First-principles data

We ran PBEsol on tetragonal BaAl4 [I4/mmm] and found that its average DOS within approximately ±0.4 eV of the Fermi level is 0.290 states/eV per atom.

When Mn2RhCo [Fm-3m] is calculated with PBE, the average DOS within approximately ±0.4 eV of the Fermi level is 0.723 states/eV per atom, the degree of spin polarisation around EF is 70.70 % and the largest local spin magnetic moment μ_spin is 3.001 μB.

We ran r2SCAN on α-ThSi2-type LaSi2 [I41/amd] and found that its average DOS within approximately ±0.4 eV of the Fermi level is 0.427 states/eV per atom.

We ran vdW-DF2 on HfCo2 [Fd-3m] and found that its average DOS within approximately ±0.4 eV of the Fermi level is 1.464 states/eV per atom.

We ran r2SCAN on orthorhombic ZrTaMo [Cmmm] ((1,1) superlattice) and found that its average DOS within approximately ±0.4 eV of the Fermi level is 1.084 states/eV per atom.

We ran PBEsol on orthorhombic ZrTiTa2W2 [Pmna] ((2,2) superlattice) (remark: doubtful) and found that its average DOS within approximately ±0.4 eV of the Fermi level is 0.751 states/eV per atom.

When monoclinic HfTiSiGe [Pm] is calculated with r²SCAN+rVV10, the average DOS within approximately ±0.4 eV of the Fermi level is 0.329 states/eV per atom.

When Al4N2PAs [Pm] is calculated with r2SCAN, the average DOS within approximately ±0.4 eV of the Fermi level is 0.060 states/eV per atom.